First-principles data

WC (tungsten carbide) (P-6m2), isolated [2-1-10] nanowire with a diameter of 1.54 nm, made, 52 atoms/cell, cell formula W$_{26}$C$_{26}$ by r²SCAN (remark: magnetic here, unlike the bulk, perhaps spuriously; functionals differ widely on its moments; its moments gain little, and may vanish with more k-points) -> largest atomic magnetic moment 0.28 μB, lowest atomic magnetic moment (negative if opposed to the largest) -0.17 μB, net sum of the atomic magnetic moments (per 52-atom cell) 0.37 μB
Rh (Fm-3m), free-standing 1.21 nm thick (110) film, 9 atomic layers, with 9.8 O atoms/nm² adsorbed in an ordered layer on the top face by PBEsol on rescaled r²SCAN geometries (remark: functionals differ widely on its moments) -> largest atomic magnetic moment 0.00 μB
Al$_{3}$Ti (titanium trialuminide) (I4/mmm), freestanding 1.14-nm-thick (112)-oriented thin film, D022 structure, 5 atomic layers by r²SCAN (remark: magnetic here, unlike the bulk, perhaps spuriously; functionals differ widely on its moments) -> largest atomic magnetic moment 0.47 μB, lowest atomic magnetic moment (negative if opposed to the largest) -0.06 μB, net sum of the atomic magnetic moments (per 20-atom cell) 0.82 μB
NiAl (nickel monoaluminide) (Pm-3m), isolated [100] nanowire with a diameter of 0.46 nm, made, 4 atoms/cell, cell formula Al$_{2}$Ni$_{2}$ by r²SCAN (remark: the relaxation wasn't fully converged; magnetic here, unlike the bulk, perhaps spuriously; its moments gain little, and may vanish with more k-points) -> largest atomic magnetic moment 0.14 μB, lowest atomic magnetic moment (negative if opposed to the largest) 0.01 μB, net sum of the atomic magnetic moments (per 4-atom cell) 0.30 μB